crystal & symmetry & case & theory & remark & result \\
\hline
oxygen vacancy near the a-SiO$_{2}$/β-Ga$_{2}$O$_{3}$($\bar{2}$01) interface & - & 1.3 Å into the amorphous SiO2 from interface 2, at a site bonded to 2 Si, Fermi level at the VBM of β-Ga2O3, against O2 molecules & r²SCAN & one site in one model; not checked against measurements & formation energy (charge +2) 0.64 eV; formation energy (charge +1) 3.47 eV; formation energy (charge 0) 5.47 eV \\
rutile titanium dioxide & P4$_{2}$/mnm & Cr replacing Ti, charge -1, spin 3/2, about D2h symmetry, nucleus: Ti with 6 O at 1.93 to 2.02 Å, 3.54 Å from the atom with the most spin, mean of 4 alike & PBEsol on HSE06 geometries & hardly checked against measurements for such a metal & isotropic ⁴⁷Ti hyperfine coupling a -0.52 MHz; axial ⁴⁷Ti hyperfine coupling b (A∥ = a + 2b) -0.18 MHz \\
single interstitial Zr atom in a-HfO$_{2}$ & - & defect charge +1, energetically preferred site of each cell, arithmetic mean over cells & r²SCAN & this method missed its lab check; a learned potential made the glass; charge or spin leaves the guest in some cells & distance from Zr to its nearest atom 2.06 Å \\
bare β-Ga2O3(010) & - & O atom (in OH; bonded to H, and to 2 Ga of the surface) of the adsorbed product of the step H2O → OH* + H* (H2O dissociates at a bond to H), coverage 0.73 per nm² & r2SCAN ΔSCF on r2SCAN+rVV10 geometries & its lab check passed, but had no case like this; the surface is metastable, as it has a lower form; the product may have lower forms & core-level O 1s binding energy (from the vacuum level of the adsorbate-free surface, calibrated to one measured line) 538.30 eV; core-level O 1s binding-energy shift (relative to the substrate's own line) 1.96 eV; initial-state part of the O 1s shift (relative to the substrate's own line) 1.16 eV; final-state (screening) part of the O 1s shift (relative to the substrate's own line) 0.80 eV \\